Relaxed structures from a DFT study of interstitial F at the Ga core of the 90° Shockley partial in GaAs (F-43m)

They can include metastable forms and reference structures, such as a clean host or a free molecule. Learned potentials proposed many of the starting structures, and made any amorphous part.

The defect in the dipole's cell (As288FGa288, charge -3), relaxed in r2SCAN:
577
Lattice="19.6274 -19.6999 0.0151 21.968 19.6999 -0.0305 0 0 16.0337" pbc="T T T"
As 20.433 -16.835 0.031
Ga 22.724 -16.009 0.026
As 22.62 -13.551 0.015
As 15.676 -13.544 0.029
Ga 17.994 -12.72 0.026
Ga 24.9 -12.695 0.004
As 10.982 -10.263 0.036
As 17.964 -10.256 0.017
Ga 13.313 -9.418 0.007
Ga 20.282 -9.44 0.011
As 20.316 -6.98 0.007
Ga 22.632 -6.157 -0.001
Ga 29.462 -6.247 0.005
Ga 8.597 -6.123 0.029
Ga 15.695 -6.137 0.006
As 8.506 -3.677 0.022
As 22.754 -3.697 -0.005
As 36.184 -3.735 0.031
Ga 18.186 -2.87 -0.005
As 18.537 -0.425 -0.006
As 38.164 -0.43 0.013
Ga 1.128 0.405 0.042
As 35.432 2.808 0.028
As 21.146 2.869 -0.009
Ga 23.48 3.7 -0.012
Ga 37.736 3.69 0.017
Ga 16.646 3.758 -0.003
As 30.606 6.094 0.027
As 16.713 6.193 0.001
As 23.586 6.157 -0.004
Ga 32.947 6.944 0.02
Ga 19.005 7.001 -0.005
Ga 25.919 6.968 0.001
As 19.02 9.447 0.001
As 25.949 9.43 0.003
Ga 14.425 10.226 0.016
Ga 21.318 10.269 -0.003
Ga 28.275 10.257 0.019
As 21.276 12.721 -0.001
As 28.246 12.719 0.011
Ga 16.66 13.523 0.006
Ga 23.58 13.543 0
As 23.476 15.995 -0.004
Ga 18.82 16.816 0.004
Ga 31.742 -3.001 0.108
Ga 3.819 -2.882 0.052
As 3.463 -0.425 0.094
Ga 35.804 0.331 0.086
Ga 7.943 0.378 0.074
Ga 30.6 3.603 0.065
As 14.389 12.661 0.052
Ga 13.879 0.624 0.274
As 32.204 -0.683 0.423
Ga 11.647 0.618 1.337
As 12.274 -3.586 1.832
As 28.744 -0.484 1.942
Ga 24.324 0.416 1.93
As 10.975 2.95 1.887
Ga 8.704 7.014 1.944
As 16.979 -16.829 2.04
Ga 19.279 -15.999 2.036
As 19.17 -13.542 2.026
As 26.049 -13.514 1.992
Ga 14.469 -12.752 2.036
Ga 21.474 -12.724 2.019
As 14.464 -10.266 2.022
As 21.434 -10.267 2.012
As 28.306 -10.256 1.983
Ga 30.617 -9.495 1.995
Ga 9.819 -9.388 2.042
Ga 16.796 -9.434 2.023
Ga 23.734 -9.44 2.008
As 30.606 -7.073 1.994
As 16.834 -6.965 2.024
As 23.756 -6.988 2.004
As 9.822 -6.9 2.039
Ga 19.169 -6.153 2.013
Ga 26.06 -6.18 1.994
Ga 12.181 -6.053 1.958
As 5.074 -3.653 2.04
As 19.297 -3.692 2.016
As 26.148 -3.727 1.992
Ga 21.634 -2.861 1.997
Ga 28.453 -2.936 1.986
Ga 14.688 -2.813 1.984
Ga 35.089 -2.834 2.043
As 21.965 -0.413 1.984
Ga 17.501 0.408 2.023
Ga 39.297 0.411 2.005
As 4.244 2.863 2.013
As 17.721 2.87 2
As 24.641 2.865 1.982
Ga 34.181 3.534 2.045
Ga 6.5 3.742 1.97
Ga 20.022 3.7 1.998
Ga 27.021 3.654 1.987
Ga 13.22 3.826 1.966
As 27.093 6.128 1.998
As 34.107 6.051 2.018
As 13.275 6.246 1.997
As 20.129 6.157 1.999
Ga 29.446 6.933 2.038
Ga 15.576 6.998 2.004
Ga 22.438 6.986 1.999
As 15.579 9.433 2.015
As 22.471 9.444 2.002
As 29.464 9.421 2.021
Ga 17.866 10.261 2.004
Ga 24.787 10.271 2.005
As 17.822 12.706 2.005
As 24.761 12.73 2.006
Ga 20.11 13.533 2.003
Ga 27.074 13.591 2.012
As 20 15.98 1.997
Ga 22.282 16.81 1.997
As 21.986 19.269 2.002
Ga 32.881 -6.229 2.084
As 32.851 -3.806 2.132
Ga 7.479 -2.777 2.117
As 15.219 -0.396 2.059
As 34.64 -0.447 2.071
Ga 4.668 0.412 2.08
As 31.727 2.73 2.095
F 9.747 -1.802 2.245
As 7.036 -0.343 2.211
Ga 31.054 0.325 2.271
Ga 10.933 -2.6 3.631
As 11.846 -0.295 3.66
Ga 27.643 0.386 3.907
Ga 35.954 0.378 3.907
Ga 9.863 3.804 3.921
As 9.849 6.237 3.94
As 20.442 -16.832 4.04
Ga 22.735 -16.006 4.034
As 22.621 -13.551 4.023
As 15.69 -13.538 4.034
Ga 18.005 -12.716 4.029
Ga 24.912 -12.727 4.01
As 10.981 -10.269 4.04
As 17.972 -10.257 4.022
As 24.865 -10.279 4.007
Ga 27.159 -9.475 3.992
Ga 13.302 -9.385 4.018
Ga 20.288 -9.441 4.016
As 20.321 -6.984 4.012
As 27.156 -7.043 3.996
As 13.316 -6.899 4.001
Ga 29.465 -6.319 3.993
Ga 22.632 -6.155 4.006
Ga 15.669 -6.105 4.024
As 29.467 -3.909 3.974
As 22.75 -3.701 4.001
As 36.234 -3.74 4.017
As 15.769 -3.639 4.04
Ga 3.795 -2.892 4.013
Ga 18.147 -2.851 4.018
Ga 25.065 -2.879 3.992
As 3.459 -0.431 4.033
As 25.337 -0.428 3.976
As 38.278 -0.429 4.044
Ga 1.145 0.41 4.023
Ga 20.86 0.417 4.017
As 28.156 2.814 4.013
As 35.46 2.828 4.041
As 14.306 2.893 3.957
As 21.154 2.87 3.999
As 7.584 2.986 3.999
Ga 16.594 3.7 3.999
Ga 23.488 3.695 3.989
Ga 37.758 3.702 4.011
As 16.688 6.153 4.005
As 23.593 6.157 3.998
Ga 32.947 6.936 4.017
Ga 12.139 7.024 3.998
Ga 18.985 6.975 4.002
Ga 25.925 6.974 3.998
As 19.009 9.426 4.004
As 25.958 9.44 4.005
As 12.131 9.451 4.001
Ga 14.436 10.225 4.022
Ga 21.308 10.256 4.007
Ga 28.287 10.277 4.015
As 14.416 12.654 4.045
As 21.268 12.708 4.008
As 28.273 12.748 4.01
Ga 16.685 13.52 4.016
Ga 23.57 13.533 4.006
As 23.459 15.985 4.004
Ga 18.868 16.816 4.014
Ga 8.636 -6.075 4.074
As 8.608 -3.615 4.14
As 18.517 -0.407 4.072
Ga 14.112 0.425 4.067
Ga 30.596 3.573 4.091
As 30.605 6.073 4.062
Ga 31.694 -3.034 4.151
Ga 8.1 0.586 4.278
As 31.221 -0.633 4.632
Ga 10.338 0.604 5.322
As 28.905 -0.608 5.742
As 12.149 -3.508 5.869
As 34.886 -0.452 5.934
As 10.945 2.934 5.907
Ga 19.283 -15.998 6.048
As 19.17 -13.54 6.037
As 26.048 -13.508 6.028
Ga 14.511 -12.705 6.033
Ga 21.475 -12.724 6.03
As 21.433 -10.267 6.022
As 28.31 -10.256 5.996
As 14.484 -10.236 6.018
Ga 30.612 -9.471 6.02
Ga 9.823 -9.405 6.049
Ga 16.812 -9.422 6.024
Ga 23.734 -9.442 6.009
As 16.846 -6.963 6.015
As 23.756 -6.991 6.009
As 30.607 -7.043 6.02
Ga 19.177 -6.153 6.015
Ga 26.062 -6.194 6.001
Ga 12.162 -5.986 6.006
As 4.961 -3.715 6.045
As 19.307 -3.698 6.008
As 26.138 -3.749 5.998
Ga 28.442 -3.001 5.956
Ga 21.64 -2.866 6.005
Ga 35.099 -2.914 6.013
Ga 14.565 -2.791 6.049
As 21.971 -0.419 6.013
Ga 24.285 0.433 5.989
Ga 39.37 0.426 6.028
As 4.241 2.866 6.028
As 17.7 2.865 6.009
As 24.623 2.878 6.001
Ga 6.505 3.748 6.024
Ga 13.235 3.719 5.969
Ga 20.015 3.688 6.001
Ga 26.988 3.69 5.988
Ga 34.264 3.682 6.039
As 20.122 6.149 6.007
As 34.159 6.148 6.026
As 13.26 6.169 5.987
As 27.08 6.153 6.009
Ga 8.711 7.005 5.961
Ga 15.556 6.972 6.009
Ga 22.435 6.973 6.003
Ga 29.431 6.958 6.037
As 15.572 9.413 6.022
As 22.464 9.431 6.01
As 29.458 9.436 6.024
Ga 17.866 10.237 6.01
Ga 24.78 10.249 6.011
As 17.834 12.681 6.009
As 24.741 12.706 6.013
Ga 20.118 13.527 6.018
Ga 27.057 13.533 6.014
As 20.019 15.978 6.018
Ga 22.301 16.818 6.019
As 22.063 19.283 6.036
As 16.981 -16.825 6.054
As 9.835 -6.925 6.056
Ga 32.904 -6.264 6.065
As 32.878 -3.835 6.111
Ga 7.261 -2.851 6.073
As 6.77 -0.42 6.094
Ga 4.492 0.398 6.07
Ga 17.331 0.415 6.077
As 31.932 2.804 6.114
As 14.953 -0.341 6.209
Ga 32.623 0.414 6.338
As 10.207 -0.393 7.63
Ga 27.878 0.405 7.846
Ga 10.835 -2.792 7.856
As 25.481 -0.421 7.925
Ga 35.939 0.372 7.94
Ga 9.875 3.773 7.926
Ga 22.735 -16.003 8.044
As 15.683 -13.535 8.044
As 22.63 -13.543 8.034
Ga 18.002 -12.714 8.041
Ga 24.91 -12.681 8.02
As 17.968 -10.252 8.033
As 24.879 -10.236 8.015
Ga 13.311 -9.405 8.02
Ga 20.287 -9.436 8.026
Ga 27.183 -9.432 7.999
As 20.319 -6.977 8.023
As 27.201 -6.986 8.006
As 13.342 -6.931 7.983
Ga 22.635 -6.154 8.014
Ga 29.507 -6.194 8.017
Ga 8.596 -6.119 8.048
Ga 15.689 -6.133 8.02
As 36.227 -3.783 8.012
As 15.809 -3.678 7.997
As 22.758 -3.695 8.009
As 29.564 -3.741 8.001
Ga 18.169 -2.87 8.011
Ga 25.078 -2.863 7.992
As 18.537 -0.426 8.021
As 38.251 -0.434 8.017
Ga 20.852 0.421 8.002
As 28.191 2.846 7.966
As 35.455 2.818 8.042
As 7.635 2.872 8.005
As 21.144 2.872 8.01
As 14.364 3.003 8.006
Ga 23.478 3.704 8.004
Ga 37.764 3.703 8.032
Ga 16.644 3.755 8.011
As 30.607 6.093 8.036
As 9.841 6.208 7.961
As 16.711 6.191 8.015
As 23.584 6.16 8.013
Ga 32.946 6.95 8.027
Ga 12.139 6.985 7.988
Ga 19.003 6.998 8.013
Ga 25.917 6.97 8.017
As 12.133 9.415 7.994
As 19.018 9.444 8.02
As 25.947 9.431 8.02
Ga 14.429 10.214 8.028
Ga 21.318 10.262 8.018
Ga 28.276 10.255 8.029
As 21.278 12.714 8.024
As 28.246 12.719 8.024
Ga 16.686 13.479 8.011
Ga 23.581 13.535 8.024
As 23.468 15.988 8.031
Ga 18.853 16.8 8.019
As 20.446 -16.829 8.057
As 10.984 -10.262 8.055
As 8.511 -3.662 8.066
Ga 3.801 -2.879 8.066
As 3.492 -0.421 8.13
Ga 1.166 0.414 8.096
Ga 7.92 0.385 8.075
Ga 30.607 3.602 8.065
As 14.403 12.649 8.06
Ga 31.881 -3.011 8.172
Ga 13.893 0.618 8.28
As 32.447 -0.624 8.641
Ga 11.648 0.601 9.312
As 34.693 -0.605 9.805
As 12.235 -3.566 9.853
As 28.761 -0.469 9.914
Ga 24.324 0.421 9.944
As 10.974 2.927 9.909
As 19.172 -13.538 10.044
As 26.048 -13.51 10.009
Ga 14.471 -12.747 10.046
Ga 21.477 -12.721 10.035
As 14.463 -10.261 10.033
As 21.438 -10.264 10.028
As 28.303 -10.256 10
Ga 30.613 -9.504 10.009
Ga 16.796 -9.433 10.038
Ga 23.739 -9.435 10.023
As 30.601 -7.081 10.009
As 16.833 -6.964 10.036
As 23.765 -6.983 10.017
As 9.831 -6.9 10.048
Ga 19.168 -6.154 10.027
Ga 26.07 -6.171 10.006
Ga 12.181 -6.045 9.963
As 19.294 -3.693 10.026
As 26.162 -3.716 9.997
Ga 35.102 -3.02 10.03
Ga 21.631 -2.86 10.008
Ga 28.469 -2.926 9.999
Ga 14.675 -2.814 9.991
As 21.968 -0.412 10
Ga 17.496 0.41 10.046
Ga 39.28 0.421 10.041
As 4.248 2.864 10.035
As 17.718 2.871 10.017
As 24.641 2.869 9.997
Ga 34.158 3.558 10.035
Ga 6.5 3.747 9.986
Ga 20.02 3.701 10.018
Ga 27.021 3.656 10.002
Ga 13.215 3.818 9.984
As 27.093 6.13 10.013
As 34.104 6.064 10.025
As 13.271 6.238 10.013
As 20.127 6.158 10.019
Ga 29.443 6.94 10.046
Ga 8.704 7.014 9.96
Ga 15.574 6.988 10.02
Ga 22.438 6.985 10.02
As 15.578 9.423 10.031
As 22.471 9.443 10.025
As 29.465 9.428 10.032
Ga 17.866 10.252 10.027
Ga 24.789 10.267 10.026
As 17.822 12.698 10.033
As 24.761 12.727 10.03
Ga 20.109 13.526 10.028
Ga 27.082 13.564 10.035
As 19.995 15.977 10.03
Ga 22.275 16.812 10.029
As 21.973 19.271 10.037
As 16.988 -16.823 10.06
Ga 19.291 -15.993 10.058
Ga 9.821 -9.39 10.058
Ga 32.89 -6.303 10.105
As 5.031 -3.676 10.069
Ga 7.358 -2.801 10.108
As 15.209 -0.401 10.077
Ga 4.677 0.413 10.115
As 31.707 2.76 10.119
As 32.854 -3.881 10.197
As 7.057 -0.343 10.234
Ga 31.033 0.367 10.348
As 11.759 -0.361 11.643
Ga 11.208 -2.757 11.927
Ga 27.664 0.379 11.917
Ga 9.863 3.801 11.938
As 15.674 -13.55 12.048
As 22.619 -13.552 12.041
Ga 17.995 -12.725 12.045
Ga 24.91 -12.729 12.028
As 17.967 -10.264 12.037
As 24.861 -10.281 12.024
Ga 27.155 -9.477 12.009
Ga 13.304 -9.387 12.031
Ga 20.284 -9.446 12.031
As 20.319 -6.987 12.025
As 27.15 -7.045 12.011
As 13.321 -6.899 12.006
Ga 29.46 -6.329 12.012
Ga 22.631 -6.157 12.018
Ga 15.675 -6.108 12.041
As 29.452 -3.918 11.988
As 22.749 -3.702 12.008
As 15.773 -3.641 12.045
Ga 18.152 -2.85 12.03
Ga 25.064 -2.877 11.997
As 25.349 -0.426 11.98
As 38.076 -0.432 11.981
Ga 20.865 0.418 12.036
Ga 35.681 0.393 11.996
As 28.154 2.814 12.028
As 35.413 2.846 12.033
As 14.288 2.87 11.973
As 21.157 2.871 12.016
As 7.581 2.992 12.015
Ga 16.581 3.686 12.016
Ga 23.493 3.697 12.008
Ga 37.748 3.687 12.021
As 16.681 6.142 12.024
As 9.847 6.233 11.954
As 23.6 6.16 12.016
Ga 32.945 6.938 12.036
Ga 12.137 7.018 12.014
Ga 18.979 6.97 12.023
Ga 25.934 6.98 12.017
As 12.127 9.442 12.016
As 19.005 9.424 12.029
As 25.973 9.451 12.023
Ga 14.436 10.199 12.043
Ga 21.305 10.254 12.028
Ga 28.307 10.296 12.033
As 21.265 12.708 12.033
As 28.311 12.779 12.03
Ga 16.673 13.505 12.044
Ga 23.569 13.53 12.031
As 23.453 15.984 12.03
Ga 18.83 16.816 12.027
As 20.444 -16.832 12.061
Ga 22.736 -16.006 12.056
As 10.984 -10.268 12.054
Ga 8.68 -6.005 12.061
As 36.205 -3.747 12.075
As 8.708 -3.499 12.07
Ga 3.786 -2.885 12.06
As 3.452 -0.428 12.06
As 18.518 -0.406 12.09
Ga 1.127 0.409 12.053
Ga 14.055 0.393 12.065
Ga 30.575 3.61 12.116
As 30.597 6.097 12.075
As 14.413 12.622 12.077
Ga 31.674 -3.046 12.189
Ga 8.095 0.603 12.317
As 31.15 -0.645 12.609
Ga 10.331 0.599 13.353
As 28.874 -0.638 13.771
As 10.947 2.932 13.918
As 26.044 -13.512 14.045
Ga 21.465 -12.732 14.046
As 21.424 -10.275 14.039
As 28.302 -10.263 14.012
As 14.483 -10.241 14.032
Ga 23.725 -9.451 14.026
Ga 30.605 -9.484 14.035
Ga 16.811 -9.427 14.04
As 30.59 -7.062 14.039
As 16.848 -6.966 14.031
As 23.743 -7 14.024
Ga 19.18 -6.155 14.03
Ga 26.048 -6.206 14.017
Ga 12.177 -6.038 14.03
As 26.108 -3.76 14.008
As 19.312 -3.699 14.02
As 12.218 -3.554 14.03
Ga 28.41 -3.035 13.977
Ga 21.647 -2.868 14.018
As 21.984 -0.42 14.027
As 34.72 -0.448 14.042
Ga 24.305 0.427 14.007
Ga 39.22 0.407 14.018
As 4.241 2.866 14.047
As 17.698 2.865 14.026
As 24.627 2.874 14.019
Ga 6.505 3.746 14.047
Ga 13.236 3.719 13.987
Ga 20.015 3.687 14.018
Ga 26.99 3.685 14.012
As 20.124 6.149 14.024
As 34.154 6.142 14.042
As 13.26 6.169 14.004
As 27.084 6.15 14.028
Ga 8.707 7.001 13.975
Ga 15.556 6.969 14.03
Ga 22.438 6.974 14.021
As 15.571 9.409 14.048
As 22.469 9.432 14.027
As 29.46 9.444 14.045
Ga 17.859 10.246 14.033
Ga 24.786 10.254 14.027
As 17.819 12.694 14.044
As 24.752 12.712 14.029
Ga 20.103 13.538 14.033
Ga 27.071 13.543 14.03
As 19.993 15.993 14.035
Ga 22.278 16.823 14.033
As 21.963 19.282 14.021
As 16.954 -16.831 14.064
Ga 19.267 -16.009 14.061
As 19.157 -13.55 14.053
Ga 14.505 -12.711 14.053
Ga 9.824 -9.399 14.059
As 9.834 -6.91 14.06
Ga 32.885 -6.281 14.084
As 32.832 -3.864 14.14
As 4.999 -3.705 14.053
Ga 35.032 -2.9 14.066
Ga 7.309 -2.825 14.052
Ga 14.625 -2.785 14.071
As 6.772 -0.408 14.124
Ga 4.491 0.399 14.094
Ga 17.318 0.417 14.087
As 31.891 2.838 14.12
Ga 34.231 3.674 14.073
Ga 29.431 6.965 14.063
As 14.928 -0.332 14.218
Ga 32.397 0.43 14.367
As 10.234 -0.37 15.641
Ga 27.896 0.391 15.89
Ga 9.873 3.779 15.937
As 24.862 -10.255 16.033
Ga 27.163 -9.46 16.017
As 27.164 -7.024 16.024
As 13.349 -6.947 16.014
As 29.478 -3.823 16.015
As 15.831 -3.681 16.026
Ga 25.075 -2.868 16.017
Ga 10.8 -2.756 15.98
As 25.492 -0.428 15.952
Ga 20.855 0.418 16.012
As 28.191 2.839 15.99
As 7.638 2.868 16.024
As 14.368 3.005 16.021
As 9.841 6.212 15.974
Ga 12.139 6.987 16.005
As 12.131 9.417 16.012
